Calculated properties

Within r²SCAN, the Sc-Ag-Sn compound Sc6Ag5Sn (Immm) is found to have a reflectance at 450 nm of 40 %, a reflectance at 550 nm of 38 %, a reflectance at 633 nm of 44 % and a reflectance at 650 nm of 45 %.
Within r²SCAN, Hf3Pd2Zn3 (P-62m) is found to have a reflectance at 450 nm of 53 %, a reflectance at 550 nm of 54 %, a reflectance at 633 nm of 62 % and a reflectance at 650 nm of 62 %.
the Sc-Ni-Pt compound Sc4NiPt5 (C2/m) was studied in r²SCAN, where its reflectance at 450 nm equals 51 %, its reflectance at 550 nm equals 52 %, its reflectance at 633 nm equals 53 % and its reflectance at 650 nm equals 54 %.
Within r²SCAN, CuZnP (copper zinc phosphide) (C2) is found to have a reflectance at 450 nm of 49 %, a reflectance at 550 nm of 47 %, a reflectance at 633 nm of 46 % and a reflectance at 650 nm of 46 %.
Within r²SCAN, Ru2ZnSi2 (P4/mbm) is found to have a reflectance at 450 nm of 42 %, a reflectance at 550 nm of 41 %, a reflectance at 633 nm of 47 % and a reflectance at 650 nm of 47 %.
the Mo-Pd-Au compound MoPd2Au (R-3m) was studied in r²SCAN, where its reflectance at 450 nm equals 61 %, its reflectance at 550 nm equals 61 %, its reflectance at 633 nm equals 64 % and its reflectance at 650 nm equals 65 %.
Within r²SCAN, Y2SiSe (I41/amd) is found to have a reflectance at 450 nm of 35 %, a reflectance at 550 nm of 34 %, a reflectance at 633 nm of 34 % and a reflectance at 650 nm of 36 %.
Within r²SCAN, Ge1 Hf3 Sb2 Zr3 (P-62m) is found to have a reflectance at 450 nm of 41 %, a reflectance at 550 nm of 64 %, a reflectance at 633 nm of 60 % and a reflectance at 650 nm of 61 %.
Within r²SCAN, the Y-Rh-Ag compound Y2Rh2Ag (P4/mbm) is found to have a reflectance at 450 nm of 58 %, a reflectance at 550 nm of 59 %, a reflectance at 633 nm of 58 % and a reflectance at 650 nm of 58 %.
V2PdN (vanadium palladium nitride) (R3m) was studied in r²SCAN, where its reflectance at 450 nm equals 62 %, its reflectance at 550 nm equals 64 %, its reflectance at 633 nm equals 64 % and its reflectance at 650 nm equals 64 %.
the La-Ni-Ga-Sn compound La2Ni4Ga3Sn (P-4m2) was studied in r²SCAN, where its reflectance at 450 nm equals 46 %, its reflectance at 550 nm equals 54 %, its reflectance at 633 nm equals 58 % and its reflectance at 650 nm equals 60 %.
Ge1 P1 S2 Y4 (P2/m) was studied in r²SCAN, where its reflectance at 450 nm equals 29 %, its reflectance at 550 nm equals 30 %, its reflectance at 633 nm equals 31 % and its reflectance at 650 nm equals 32 %.
Within r²SCAN, the Sc-Rh-Pd-Ag compound Sc4Rh2PdAg (R-3m) is found to have a reflectance at 450 nm of 31 %, a reflectance at 550 nm of 44 %, a reflectance at 633 nm of 54 % and a reflectance at 650 nm of 55 %.
the La-Pt-Bi compound LaPt4Bi12 (Im-3) was studied in r2SCAN+rVV10, where its reflectance at 450 nm equals 60 %, its reflectance at 550 nm equals 62 %, its reflectance at 633 nm equals 62 % and its reflectance at 650 nm equals 62 %.
Mg2CuGe (magnesium copper germanide) (P21/m) was studied in r²SCAN, where its reflectance at 450 nm equals 58 %, its reflectance at 550 nm equals 57 %, its reflectance at 633 nm equals 55 % and its reflectance at 650 nm equals 54 %.
Within r²SCAN, the Sc-Co-Sn compound Sc2Co2Sn (Immm) is found to have a reflectance at 450 nm of 51 %, a reflectance at 550 nm of 51 %, a reflectance at 633 nm of 52 % and a reflectance at 650 nm of 53 %.